Calculated properties

[SevenNet-0 (machine-learned potential)] Au5AgSn6 [P-3m1]: lowest optical-branch frequency at the BZ center (negative for an imaginary mode) = 18.95 cm-1
[GLLB-SC] monoclinic TiO2 (titanium oxide) [P21/c, monoclinic], lattice fixed to that of HfO2 (remark: doubtful: a control may not isolate what it is meant to, or may not be quite as described): harmonic mean of the directional hole effective masses = 2.244 m_0; vs experiment: unstrained TiO2 (anatase, I41/amd): hole mass = 0.8 m_e
[rev-vdW-DF2] orthorhombic B2In2N3P [Pmm2, orthorhombic]: volume = 14 Å^3/atom
[PBE] orthorhombic SrMgF4 (strontium magnesium fluoride) [Cmc21, orthorhombic]: lowest optical-branch frequency at the BZ center (negative for an imaginary mode) = 56.50 cm-1, mean clamped-ion dielectric constant = 2.149, long-wavelength index of refraction (isotropic average) = 1.466
[PET-OMAD-S (machine-learned potential)] In6AlN7 [I-4m2]: bulk elastic modulus = 139 GPa
[PBE] monoclinic GeO4Si [C2, monoclinic], +1.5% uniaxial deformation along [100]: d_max from Si to its first coordination shell = 1.649 Å, mean lateral strain ε_lat = -0.393 %
[LDA] hexagonal Ag-Cu-Sn compound Ag2CuSn [P-6m2, hexagonal], at a pressure of 8 GPa: volume = 16 Å^3/atom
[r2SCAN] SnSi3O8 [C2] (remark: doubtful: it includes the strain energy of another functional's geometry): formation energy from the elements = -2.6 eV/atom
[PBE] trigonal Ge2SeSnTe2 [P3m1, trigonal], strained +3.6% in shear between [0001] and [1-100]: energy difference ΔE with respect to the unstrained lattice = 2.634 meV per atom, shearing stress = 0.804 GPa
[r2SCAN] orthorhombic NbTi3O8 (niobium titanium oxide) [Pmm2, orthorhombic], (100) biaxial strain, ε = +4.5%: unit-cell parameter a = 3.733 Å, unit-cell parameter b = 6.349 Å, length of lattice vector c = 9.349 Å, crystallographic density Dx = 2.732 g/cm3, ⟨dNN⟩ = 1.899 Å, distance from oxygen to the closest atom in its first coordination shell = 1.844 Å
[PBEsol] MgZnO2 [I-42d], -0.5% biaxial strain in the (100) plane: volume = 12 Å^3/atom
[PBE+D3(BJ)] monoclinic Bi3SbTe6 [Pm, monoclinic], (001) biaxial strain, ε = +3% (remark: doubtful: the gap is so narrow that the bands may be crossed or inverted): calculated E_gap = 0.0 eV